Compound & Symmetry & Case & Theory & Remark & Formation energy [eV] \\
\hline
monoclinic Cd₄SnS₃Te₂ & Cm, No. 8 & neutral missing cadmium atom (site 4 of 4), supercell size: 30 atoms, reference: pure elements & DFT-HSE06 & doubtful: it includes the strain energy of another functional's geometry & 0.76 \\
monoclinic HgZn₄STe₄ & Cm, No. 8 & neutral missing zinc atom (next to 4 Te), supercell size: 30 atoms, reference: pure elements & PET-MAD-S 1.6 (machine-learned potential) & - & 2.43 \\
orthorhombic LaSc₂BiO₆ & Pmm2, No. 25 & neutral missing scandium atom, supercell size: 30 atoms, reference: pure elements & DFT-HSE06 & - & 12.72 \\
tetragonal TiNb₂Sn & P4₂/mmc, No. 131 & neutral missing titanium atom, supercell size: 32 atoms, reference: pure elements & DFT-HSE06 & doubtful: it includes the strain energy of another functional's geometry & 2.39 \\
tetragonal ScIr₂NiB & P4/mmm, No. 123 & neutral boron antisite on the nickel site, supercell size: 30 atoms, reference: pure elements & DFT-HSE06 & doubtful: it includes the strain energy of another functional's geometry & 0.79 \\
NbNi14Zn & P4/mmm & neutral Zn-on-Ni antisite (site 3 of 5), 32-atom cell, from the pure elements & DFT-r2SCAN & - & -0.38 \\
Pd4Au2Ag & P1 & neutral H interstitial, 28-atom cell, from the pure elements & DFT-PBEsol & - & -0.28 \\
cubic CsTe₂O₆ & Fd3̄m, No. 227 & neutral hydrogen at an interstitial site, supercell size: 36 atoms, reference: pure elements & DFT-PBEsol & - & -0.06 \\
Mo6PtAl & P-4m2 & neutral Mo-on-Pt antisite, 32-atom cell, from the pure elements & DFT-PBEsol & - & 0.83 \\
trigonal In₂Al₄P₅Sb & P3m1, No. 156 & neutral copper at an interstitial site, supercell size: 36 atoms, reference: pure elements & TPSS & doubtful: it includes the strain energy of another functional's geometry & 1.69 \\
orthorhombic RuAg₂Zn₅ & Fmmm, No. 69 & neutral missing ruthenium atom, supercell size: 32 atoms, reference: pure elements & r2SCAN-L & doubtful: it includes the strain energy of another functional's geometry & 0.70 \\
trigonal Y₃PdZn₃Si₂ & P31m, No. 157 & neutral palladium self-interstitial, supercell size: 27 atoms, reference: pure elements & r2SCAN+D3(BJ) & - & 1.34 \\
CsKIn2I4 & P2/m & neutral I vacancy (next to 1 Cs, 3 In and 2 K), 32-atom cell, from the pure elements & DFT-r2SCAN & - & 2.97 \\
NbMoPt14 & P4/mmm & neutral N interstitial, 32-atom cell, from the pure elements & vdW-DF3-opt1 & doubtful: it includes the strain energy of another functional's geometry & 2.05 \\
cubic SrIn₅ & F4̄3m, No. 216 & neutral strontium antisite on the indium site (6-fold site), In-rich limit, 24-atom supercell & DFT-PBEsol & doubtful & 0.91 \\
Nb5Mo4Cu & P4/mmm & neutral Cu-on-Mo antisite (8-fold site), 40-atom cell, from the pure elements & DFT-r2SCAN & - & 0.86 \\